Compound & Space group & Case & Functional & Remark & Result \\
\hline
cubic Al3GaP4 & #215 & Mn_Al, an ordered alloy & HSE06 & this method missed its lab check on levels & emission FWHM at 300 K for electron capture in charge state 0 0.28 eV \\
H* on Ir(111) precovered with 2.5 hfac/nm² & - & 1.61 nm² cell, hfac: hexafluoroacetylacetonate & optB88-vdW//rev-vdW-DF2 & the same calculation in rev-vdW-DF2 missed its lab check on clean surfaces & E_form (ref. H2(g)) -0.42 eV \\
Mg,Ta co-doped antipolar orthorhombic Pbca Hf0.5Zr0.5O2 with 6.25% Mg and 12.5% Ta on the cation sites & - & stress-free, one quasi-random Hf13Zr13Ta4Mg2O64 cell & PBEsol & not checked against measurements & pseudocubic short-axis length 4.983 Å; second-longest pseudocubic lattice parameter 5.040 Å; longest pseudocubic lattice parameter 5.210 Å \\
hydroxylated wurtzite ZnO(0001) surface with 5.6 OH per nm² in bridge sites & - & surface Zn atom (bonded to 3 O, and to C of the adsorbate; 1.2 Å below the adsorbate-free surface's top heavy atom) beside intact adsorbed acetylacetone (enol), coverage 0.92 per nm² & r2SCAN ΔSCF on r2SCAN+rVV10 geometries & the slab has an unscreened polarization field; at best metastable, as a reacted form is lower; a bond of the surface opens & final-state contribution to the Zn 2p3/2 core-level shift relative to the substrate peak -0.22 eV \\